r²SCAN+rVV10 run on initially bare GaAs(110), after adsorbing 4.4 HCl per nm², 1.35 nm² cell finished: number of broken back bonds in the cell = 0
r²SCAN+rVV10 run on H-terminated Si0.5Ge0.5(100)-(2×1) (one H per dimer atom) after adsorption of 13.1 O atoms/nm², surface area of 1.23 nm² per cell (remark: a rebuilt layer, which a real surface needn't reach; one random arrangement of the alloy) finished: number of broken back bonds in the cell = 19
r²SCAN+rVV10 run on initially unmodified, bare monoclinic WO3(001) in which 2.8 O per square nanometre have each given way to 2 Br, surface area of 1.08 nm² per cell finished: number of broken back bonds in the cell = 0